Calculated properties

compound & symmetry & system & method & remark & result \\
\hline
cubic InP & F-43m & In_i, spin state with total moment 0 μB for defect charge +3 and 1 μB for defect charge +2 & HSE & such energies were too low in their lab check & classical (Franck-Condon) emission energy for radiative electron capture at charge +3 0.56 eV; vertical absorption energy for exciting an electron from the defect at charge +2 to the conduction band 0.92 eV; vertical transition energy for radiative hole capture, initial charge state +2 0.43 eV; vertical valence-band-to-defect transition energy, initial charge +3 0.79 eV \\
α-quartz GeO2 & P3_121 & Vac_O-H_i associate, charge -1, C2 symmetry, local vibrational mode: the 2nd highest of 4, a bend or wag of H across its bond to O & HSE06 at r2SCAN's lattice & the structure may be metastable in r2SCAN & harmonic wavenumber ν̃ 1096 cm-1 \\
orthorhombic Hf0.5Zr0.5O2 slab between the (111) surfaces of two TiN electrodes, with a further 5.6 O atoms per square nanometre & - & added Mg atom (bonded to 5 O at 2.01 to 2.20 Å; 3.0 Å into the orthorhombic Hf0.5Zr0.5O2 from the electrode's outer plane that the polarization points towards) at Mg on Hf's site (3.0 Å into the orthorhombic Hf0.5Zr0.5O2 from the electrode's outer plane that the polarization points towards) in a stack & PBEsol ΔSCF on r2SCAN geometries & atoms' shifts narrowly missed their lab check; one small model of the interface; the oxide has a head-to-head domain wall; the oxide's binding energies are probably too high & Mg 2p BE (vs. E_F, calibrated to one measured line) 51.12 eV \\
amorphous GaZnO_x (Ga/Zn = 1/1) & - & O atom (bonded to 2 Ga and 2 Zn; 3.04 Å from the defect) at interstitial H (charge -1; as H on metal; nearest metals Ga at 1.6 Å, Zn at 2.1 Å, Ga at 2.9 Å, Zn at 3.0 Å and Zn at 3.3 Å) & r²SCAN & not checked against measurements; a learned potential made the glass; usually not the lowest form at this charge; without the cell's charged background, about 0.2 eV higher per unit of positive charge; with the core hole its sign may differ & initial-state contribution to the O 1s binding energy shift from the average over O atoms in the defect-free film -0.01 eV; initial-state O 1s core-level binding energy shift relative to the same atom in the defect-free structure -0.05 eV \\